Calculations on the post-abstraction complex for TiF4 + SiH3 → TiF3 + SiH3F (gas phase) (doublet spin state) with PW6B95-D3(BJ)//ωB97X-D3(BJ) (remark: not checked against measurements) yield a ΔH_298 with respect to the isolated reactants of -125.0 kJ mol⁻¹. Calculations on a Zn atom (bonded to 4 O; 2.79 Å from the defect) at interstitial H (charge -1; as H on metal; nearest metals Zn at 1.6 Å, Ga at 2.4 Å, Zn at 2.8 Å, Zn at 2.9 Å and Zn at 3.0 Å) in amorphous mixed oxide of indium, gallium and zinc in the atomic proportions 1:3:6 with HSE06 on r²SCAN geometries (remark: such values missed their lab check; a learned potential made the glass; usually not the lowest form at this charge) yield a ⁶⁷Zn quadrupolar coupling constant C_Q of 28.2 MHz. With r²SCAN+rVV10, we obtain for one platinum atom on an unsupported, defect-free monolayer of GaSe (remark: not checked against measurements; a trap on the path costs more to leave) an activation energy for penetration of the sheet from the site where it lands of 0.60 eV. Calculations on oxygen vacancy with 2 incorporated hydrogen atoms near the interface of amorphous Al2O3 on amorphous In3GaZn2O8 (6.7 Å from interface 2 on the amorphous In3GaZn2O8 side) with DFT-HSE06 (remark: one site in one model; the defect moves or rebonds away from this site; a lower structure may be missing; the passivant doesn't stay bonded at the defect; an unsure charge correction; not checked against measurements) yield an E_reaction (passivation, H2 reservoir) at EF = E_midgap of amorphous In3GaZn2O8, negative for exothermic of -2.83 eV. With r²SCAN + spin-orbit coupling, we obtain for Al5W [P6322] (remark: not checked against measurements) a Sharvin conductance per unit area through the (0001) plane of 0.273 ×10¹⁵ S/m², a Sharvin conductance per unit area through the (10-10) plane of 0.321 ×10¹⁵ S/m², a Sharvin conductance per unit area through the (11-20) plane of 0.328 ×10¹⁵ S/m², a Sharvin conductance per unit area through the (10-11) plane of 0.307 ×10¹⁵ S/m² and a mean ballistic G/A, averaged over all planes of 0.303 ×10¹⁵ S/m². With PBEsol (partly with r²SCAN force constants) + T-matrix and Boltzmann transport, we obtain for the Zn interstitial in 4H-SiC (4H, q = +2, n_def = 1×10²⁰ cm⁻³, T = 300 K, RTA without phonon-carrier scattering) (remark: the same calculation in r2SCAN missed its lab check on dopants that give free carriers; the defect's scattering is probably a little low) a phonon frequency at 50% thermal conductivity accumulation of 2.5 THz and a cutoff phonon mean free path for 50% accumulation of κ_lat of 1600 nm. Calculations on the reaction cyclo[C(CC)CHCH(O)CHCHCH]* → cyclo[C(CC)CCH(O)CHCHCH]* + H* on Mo(111) with RPBE//rev-vdW-DF2 (remark: not checked against measurements) yield an energy of reaction with all species adsorbed separately of -0.37 eV. With RPBE//rev-vdW-DF2, we obtain for the reaction Ru(acac)* + O* → Ru(CH3C(O)CHC(CH2)O)* + OH* on Ru(10-11) (acac: acetylacetonate) (remark: close to its periodic image, so may depend on the cell's size; the barrier may be too low, as DFT didn't follow the whole path) an Ea relative to separately adsorbed reactants of 1.14 eV. Calculations on the Σ57 (445)[1-10] symmetric tilt grain boundary in fcc Cu with r²SCAN + Landauer transport (remark: this method missed its lab check; a lower structure may exist) yield a specific resistance (resistance × area) of 0.103 fΩ m², a mean electron reflectivity of 10.3 % and a specific Landauer conductance (per unit area) of 1.000 ×10¹⁵ S/m². With LAK on r²SCAN geometries, we obtain for an O atom (bonded to 1 Ga and 2 Zn; 3.68 Å from the defect) at an O vacancy (charge 0; the missing O was bonded to 2 In and 2 Zn; nearest metals In at 1.8 Å, In at 2.2 Å, Zn at 2.5 Å and Zn at 2.6 Å) in low-density amorphous structure of InGaZnO4 at 5.24 grams per cubic centimetre (remark: such values missed their lab check; a learned potential made the glass) a C_Q(¹⁷O) of 4.77 MHz. With HISS, we obtain for N on O's site in amorphous Ga2O3 (at an O site originally bonded to Ga at 1.86 Å, Ga at 1.94 Å, Ga at 2.05 Å, Ga at 2.08 Å) (remark: a learned potential made the glass; not checked against measurements, and a related check on crystals missed; one site in one model) a (+/-) charge transition level below the CBM of 1.82 eV and a (+/-) charge transition level above the VBM of 2.86 eV. With LAK on r²SCAN geometries, we obtain for a Ga atom (bonded to 5 O; 3.04 Å from the defect) at an O vacancy holding two H (charge +2; as one H on metal and a hydroxyl; the missing O was bonded to 4 In; nearest metals In at 2.1 Å, In at 2.2 Å, In at 2.3 Å, In at 2.6 Å and In at 3.6 Å) in amorphous indium-gallium oxide (2:1 In:Ga) (remark: such values missed their lab check; a learned potential made the glass) a ⁷¹Ga quadrupole coupling constant (C_Q) of 13.4 MHz. With DFT-HSE06, we obtain for O on the N site neighboring a missing Si atom in Si2N2O [Cmc21] (charge state -2, total spin 1/2, approximate point group C1) a total net spin on nitrogen atoms of 0.96 electrons, a total net spin on oxygen atoms of 0.01 electrons and a total net spin on silicon atoms of 0.03 electrons. Calculations on adsorbed ClF3 on an unsupported MoS2 monolayer (non-dissociative adsorption, θ = 0.72 nm⁻²) with r²SCAN+rVV10 yield a shortest non-bonded adsorbate Cl to surface S distance of 2.82 Å and a largest change in Cl-F bond length on adsorption of 0.030 Å. With transition-state theory on optB88-vdW//r²SCAN+rVV10, we obtain for the reaction C5H14NSi* + NH3 → SiMe3(NMe2) + NH2* at a full inhibitor layer of (dimethylamino)trimethylsilane (bound by SiMe3(NMe2) → SiC5H14N* + ½ H2; 2.0 per nm²) on clean tungsten (110) surface (1.48 nm² supercell, gas pressure 10 Pa) (remark: r2SCAN+rVV10 missed its lab check on layers' densities and losses) a log10(k_−1/s⁻¹) for the reverse step at 250 °C of -4.3, an Ea for desorption of the gaseous product (Arrhenius, 250 °C) of 0.88 eV, a log10 k in s⁻¹ for the product desorption step at 250 °C of 10.3 and a log10 of the reaction probability at 250 °C of -12.0. Calculations on one Li atom on a substrate-free 1H-WSe2 single layer with an isolated Se vacancy in the upper atomic plane of Se with HSE06+rVV10 on r²SCAN+rVV10 geometries (remark: the same calculation in r2SCAN+rVV10 missed its lab check; the path crosses beside the opening) yield an ETS − E_free atom for penetration through the sheet of 1.39 eV and a saddle-point energy for permeation through the sheet, relative to an adatom on the pristine sheet of 2.57 eV. Calculations on a S substitutional neighboring a Sn substitutional in Si (spin state with total moment 1 μB for defect charge +1 and 0 μB for defect charge 0) with HISS (remark: from an extrapolated curve; such barriers missed their lab check, and real ones can be far lower) yield a classical barrier for electron capture at charge state +1 (configuration-coordinate diagram) of 0.68 eV. With DFT-r2SCAN, we obtain for an O atom (bonded to 1 In and 3 Zn; 2.73 Å from the defect) at interstitial H (charge -1; as a hydroxyl; nearest metals Zn at 2.4 Å, Zn at 2.5 Å, Zn at 2.5 Å, Zn at 2.6 Å and Zn at 2.7 Å) in amorphous In-Zn oxide (In:Zn = 1:5) (remark: not checked against measurements; a learned potential made the glass; metals trap two of the electrons, and in HSE06 such forms are almost never as stable as charge +1; includes a lasting rearrangement of the glass; without the cell's charged background, about 0.2 eV higher per unit of positive charge; with the core hole its sign may differ) an initial-state oxygen 1s core-electron binding energy minus its mean value in the film without defects of 0.14 eV and an O 1s binding energy shift in the initial-state approximation, relative to the same atom without the defect of 0.26 eV. With CCSD(T)//ωB97X-D3(BJ), we obtain for gas-phase negative ion formation via e⁻ + RuCl4 → RuCl3 + Cl⁻ (remark: not checked against measurements; a ground state's spin is unsure) a minimum energy thermochemically required for the reaction at 0 K of -1.13 eV. With DFT-r2SCAN, we obtain for an O atom (bonded to 3 In; 3.77 Å from the defect) at an O vacancy holding two H (charge +2; as one H on metal and a hydroxyl; the missing O was bonded to 4 In; nearest metals In at 2.1 Å, In at 2.2 Å, In at 2.3 Å, In at 2.7 Å and In at 3.6 Å) in amorphous mixed oxide of indium, gallium and zinc in the atomic proportions 4:1:1 (remark: not checked against measurements; a learned potential made the glass; includes a lasting rearrangement of the glass; without the cell's charged background, about 0.2 eV higher per unit of positive charge; with the core hole its sign may differ) an initial-state oxygen 1s core-electron binding energy minus its mean value in the film without defects of -0.50 eV and an O 1s binding energy shift in the initial-state approximation, relative to the same atom without the defect of 0.11 eV. With transition-state theory on optB88-vdW//r²SCAN+rVV10, we obtain for the reaction nPrCOOH → C4H7O2* + H* (by O-H scission, opening one of the surface's Si-N bonds; nPrCOOH = butanoic acid) on amorphous Si3N4 surface with 4.3 NH2 nm⁻² and 4.3 NH nm⁻² (1.16 nm² supercell, gas pressure 10 Pa) (remark: r2SCAN+rVV10 missed its lab check on sticking probabilities; its edge-sharing tetrahedra may be unusually reactive; one patch of a glass that a learned potential made; the product can fall back, so it assumes a further step that takes 1 s; the slab has a lower form; with estimated vibrations) a log10(net TOF / s⁻¹) at 150 °C, without competing reactions of 0.2, a log10(net TOF / s⁻¹) at 250 °C, without competing reactions of -2.4, a log10(net TOF / s⁻¹) at 350 °C, without competing reactions of -4.3 and a log10(net TOF / s⁻¹) at 450 °C, without competing reactions of -5.6. Calculations on the reaction [C2H5O]* + HfCl4 → Cl* + [C2H5O]HfCl3 at a full inhibitor layer of ethanol (bound by EtOH → C2H5O* + ½ H2; 6.7 per nm²), less one molecule per cell, on clean (100)-oriented TiN surface (1.78 nm² supercell, gas pressure 10 Pa) with transition-state theory on optB88-vdW//r²SCAN+rVV10 (remark: not checked against measurements; from a constrained structure, not a true saddle; in the adsorbed product the ligand only bridges to the surface; the constraint may raise the top; the products lie above the transition state; with estimated vibrations) yield a log10(net TOF / s⁻¹) at 150 °C, without competing reactions of 0.8, a log10(net TOF / s⁻¹) at 250 °C, without competing reactions of 0.7 and a log10(net TOF / s⁻¹) at 350 °C, without competing reactions of 0.6. Calculations on rutile-structured TiO2 with 2 aluminum substituted for titanium and 1 missing oxygen atom per 8 formula units (min-energy config. found, (101) film, +2% biaxial strain, SG P1, ideal rutile axes, monodomain, 0 K, const. strain) with r²SCAN+rVV10 with PBEsol's Born charges and ε∞ (remark: this method missed its lab check; the cell is polar, so this may be a frozen ferroelectric's response; r2SCAN+rVV10 missed a lab check of how strain shifts anatase's soft mode; undoped rutile TiO2 comes out much too soft) yield a through-thickness polarization induced by a 1 MV/cm field (polarity with the stronger response) of 5.54 μC/cm2 and an out-of-plane energy storage density at 1 MV/cm (softer polarity) of 2.77 J/cm³. Calculations on the etch step F2(g) → F (on a further Ge) + F (on a further Si), with the surface's Si-Ge and Ge-F parted (the first reaction of F2 near the Si-Si back bond of (*Si)SiF3; once the site has reacted with 2 F2) on (100)-(2×1) Si0.5Ge0.5 with one F on each dimer atom (one Si at the site coordinated before the step to Si at 2.34, 2.36 and 2.38 Å and Ge at 2.40 Å, 1.22 nm² simulation cell) with r²SCAN+rVV10 (remark: this method missed its lab check on barriers; another bond may react more easily; one random arrangement of the alloy; the saddle may be that of another motion) yield a reaction barrier with respect to the adsorbed reactant of 0.05 eV, a transition-state energy relative to the separated reactants of -0.18 eV, an Eb,rev of 5.93 eV and an effective activation energy Ea,eff (largest uphill climb from any state to a later one) of 0.05 eV. Calculations on the gas-phase dissociation AlMe(NMe2)2⁻ → Al(NMe2)2⁻ + CH3 with ωB97M-V//ωB97X-D3(BJ) (remark: not checked against measurements; the ion is at best metastable) yield an energy of dissociation at 0 K of 2.11 eV. With r²SCAN on r²SCAN+rVV10 geometries, we obtain for one NO molecule in amorphous hydrogenated silicon carbonitride (a-SiCN:H) containing 21 at.% hydrogen (Si46N32C26H28 model) (remark: not checked against measurements; the glass is a bond-switching model; the search can miss sites where the gas takes an electron or reacts; for the intact gas, which may also react with the glass; in some cells the gas is partly an ion, which semilocal DFT favours, or another electronic state may be lower) a median lowest-site insertion energy E_ins (5 cells, free-gas reference, negative = bound) of -0.11 eV. Calculations on the reaction MoO2Cl2 → MoOCl2* + O* at a full inhibitor layer of acetylacetone (enol) (bound by Hacac → C5H7O2* + ½ H2; 2.7 per nm²), less one molecule per cell, on clean cobalt (0001) surface (A = 1.47 nm² per cell) with optB88-vdW//r²SCAN+rVV10 (remark: not checked against measurements; from a constrained structure, not a true saddle) yield a transition-state energy relative to the separated reactants of -1.63 eV, an energy barrier with respect to the adsorbed state of 0.50 eV and a change in transition-state energy on inhibition, inhibited minus uninhibited, most favourable site on each surface of -0.12 eV. With DFT (LDA), we obtain for magnesium- and zirconium-codoped wurtzite Al0.75Sc0.25N, with 4.17% and 4.17% of cation sites occupied, respectively (unstressed single-domain crystal, disorder represented by a single Al32Sc12Zr2Mg2N48 quasirandom cell) (remark: not checked against measurements) a piezoelectric modulus e33 of 2.72 C/m2, a piezoelectric modulus e31 of -0.80 C/m2, a piezoelectric modulus e15 of -0.30 C/m2 and an effective e31 of a clamped film of -2.66 C/m2. With r²SCAN on r²SCAN+rVV10 geometries, we obtain for reacted GaEt3 (split into C2H5Ga (on Ni) and 2 × C2H5 (on Si)) on bare (010) surface of NiSi (space group Pnma, b < a and b < c) (surface coverage 0.89 nm⁻²) (remark: the thin slab distorts; the surface is metastable, as it has a lower form; other products may be lower) a post-adsorption work function φ of 3.91 eV. With transition-state theory on rev-vdW-DF2//r²SCAN+rVV10, we obtain for the reaction O-H* + HfCp2Me2 → O-Hf(C5H5)2Me* + CH4 (HfCp2Me2 = bis(cyclopentadienyl)dimethylhafnium) at a full inhibitor layer of trimethoxy(propyl)silane (bound by Si(nPr)(OMe)3 + H* → SiC5H13O2* + CH4O; 2.8 per nm²), less one molecule per cell, on amorphous SiO2 with 4.1 OH per nm² (1.45 nm² cell, gas at 10 Pa) (remark: not checked against measurements; one patch of a glass that a learned potential made; the slab has a lower form; with estimated vibrations) an activation energy for reaction out of the adsorbed state from the Arrhenius equation at 250 °C of 0.95 eV, a common logarithm of the forward reaction rate coefficient (per second, from the adsorbed state) at 250 °C of 1.7, a log10(k_−1/s⁻¹) for the reverse step at 250 °C of -12.2, an Ea for desorption of the gaseous product (Arrhenius, 250 °C) of 0.19 eV, a log10 k in s⁻¹ for the product desorption step at 250 °C of 10.7 and a log10 of the reaction probability at 250 °C of -10.3. Calculations on EtSH adsorbed on bare bixbyite In2O3(111) (coverage 0.56 per nm², reacted: split into C2H5S (on In) and H (on O), 1 S-H bond opened) with rev-vdW-DF2//r²SCAN+rVV10 (remark: not checked against measurements; other products may be lower) yield a reactive adsorption energy relative to the gas-phase molecule (negative = exothermic) of -2.16 eV. Calculations on Ce on Al's site in wurtzite AlN [P63mc] (charge +1, no free-carrier scattering, 1e20 defects/cm³, 300 K, relaxation-time approximation) with HSE06 (partly with r²SCAN force constants) + T-matrix and Boltzmann transport (remark: the same calculation in r2SCAN missed its lab check on dopants that give free carriers; the defect's scattering is probably a little low) yield a phonon frequency at 50% thermal conductivity accumulation of 6.7 THz and a cutoff phonon mean free path for 50% accumulation of κ_lat of 52 nm.